Calculated properties

transition-state theory on rev-vdW-DF2//r²SCAN+rVV10 run on bare Mo(110), MoO2Cl2 adsorbed on a full inhibitor layer of acetylacetone (enol) (bound by Hacac → C5H7O2* + ½ H2; 3.3 per nm²), 1.54 nm² cell (remark: not checked against measurements; the adsorbed precursor is ionized, so this holds only at about one per cell; with estimated vibrations) finished: Arrhenius activation energy of molecular desorption at 400 °C = 0.52 eV, common logarithm of k_des in s⁻¹ for the molecularly adsorbed species leaving intact at 250 °C = 11.4, common logarithm of k_des in s⁻¹ for the molecularly adsorbed species leaving intact at 400 °C = 12.6